{"formula": "Ga2O3", "sg": "C2/m, monoclinic", "case": "β-Ga2O3 structure type with b < c < a and β = 104°, under (010) biaxial tension, equal in-plane strains, zero out-of-plane normal stress", "xc": "DFT (r2SCAN)", "mean in-plane true stress (at 0.8% biaxial strain) [GPa]": 2.93, "mean in-plane true stress (at 2% biaxial strain) [GPa]": 7.11, "mean in-plane true stress (at 4% biaxial strain) [GPa]": 13.4, "mean in-plane true stress (at 6% biaxial strain) [GPa]": 18.6}
{"formula": "TiN", "sg": "Fm-3m", "case": "in biaxial tension in (111), equal strains in the plane, free along its normal", "xc": "RPBE", "remark": "past the first instability in r2SCAN", "mean in-plane true stress (at 20% biaxial strain) [GPa]": 47.7}
{"formula": "Cu", "sg": "Fm-3m, cubic", "case": "under equibiaxial tensile strain in the (111) plane, relaxed along the normal", "xc": "RPBE", "remark": "past the first instability in r2SCAN", "mean in-plane true stress (at 12% biaxial strain) [GPa]": 12.4, "mean in-plane true stress (at 14% biaxial strain) [GPa]": 12.6, "mean in-plane true stress (at 16% biaxial strain) [GPa]": 12.4, "mean in-plane true stress (at 18% biaxial strain) [GPa]": 12.0}
{"formula": "TaN", "sg": "P-6m2", "case": "WC-type structure, in biaxial tension in (11-20), equal strains in the plane, free along its normal", "xc": "DFT (r2SCAN)", "mean in-plane true stress (at 0.8% biaxial strain) [GPa]": 6.39, "mean in-plane true stress (at 2% biaxial strain) [GPa]": 15.4, "mean in-plane true stress (at 4% biaxial strain) [GPa]": 28.6, "mean in-plane true stress (at 6% biaxial strain) [GPa]": 39.1, "mean in-plane true stress (at 8% biaxial strain) [GPa]": 46.8, "mean in-plane true stress (at 10% biaxial strain) [GPa]": 51.7}
{"formula": "NiSi", "sg": "Pnma, orthorhombic", "case": "MnP structure with b < a < c, under (001) biaxial tension, equal in-plane strains, zero out-of-plane normal stress", "xc": "DFT-PBEsol", "remark": "the structure may change to another form before the highest stress; not well converged with the k-mesh, so an early peak may not be real", "mean in-plane true stress (at 9.5% biaxial strain) [GPa]": 13.9, "mean in-plane true stress (at 10% biaxial strain) [GPa]": 14.0, "mean in-plane true stress (at 12% biaxial strain) [GPa]": 15.4, "mean in-plane true stress (at 14% biaxial strain) [GPa]": 15.5, "mean in-plane true stress (at 14.5% biaxial strain) [GPa]": 15.6, "mean in-plane true stress (at 15% biaxial strain) [GPa]": 15.5}
{"formula": "Al", "sg": "Fm-3m, cubic", "case": "under equibiaxial tensile strain in the (110) plane, relaxed along the normal", "xc": "DFT-PBEsol", "remark": "past the first instability in r2SCAN", "mean in-plane true stress (at 26% biaxial strain) [GPa]": 11.9, "mean in-plane true stress (at 28% biaxial strain) [GPa]": 11.7}
{"formula": "Si", "sg": "Fd-3m, cubic", "case": "under equibiaxial tensile strain in the (111) plane, relaxed along the normal", "xc": "DFT (r2SCAN)", "mean in-plane true stress (at 24% biaxial strain) [GPa]": 18.1}